| crystal | space group | case | theory | remark | result |
|---|---|---|---|---|---|
| monoclinic HfO₂ | #14 | Hf-site vanadium, charge -1, spin 1, about C1 symmetry, nucleus: O with 3 Hf at 2.12 to 2.22 Å and 1 V at 2.15 Å, 2.15 Å from the atom with the most spin | r2SCAN on HSE06 geometries | in a test radical the isotropic part was over 25% off the all-electron value | isotropic ¹⁷O HFCC 0.45 MHz; anisotropic part b of the ¹⁷O hyperfine interaction (A∥ = a_iso + 2b) -1.28 MHz |
| α-Al₂O₃ | - | Ge–C complex (Ge_{Al}–C_{O}), charge +1, spin 1, about C1 symmetry, nucleus: O with 4 Al at 1.86 to 2.00 Å, 2.65 Å from the atom with the most spin | DD-PBE0 on HSE06 geometries | - | isotropic ¹⁷O HFCC -9.85 MHz; anisotropic part b of the ¹⁷O hyperfine interaction (A∥ = a_iso + 2b) -4.49 MHz; quadrupolar coupling constant χ of oxygen-17 2.18 MHz; spin density integrated over the atom's Voronoi cell 0.050 electrons |
| monoclinic ZrO2 | P21/c | Mg on Zr's site next to Y on Zr's site, charge 0, spin 1/2, about C1 symmetry, nucleus: O with 3 Zr at 2.07 to 2.14 Å, 2.6 Å from the atom with the most spin | r2SCAN on HSE06 geometries | in a test radical the isotropic part was over 25% off the all-electron value | isotropic ¹⁷O HFCC -9.63 MHz; anisotropic part b of the ¹⁷O hyperfine interaction (A∥ = a_iso + 2b) -8.71 MHz |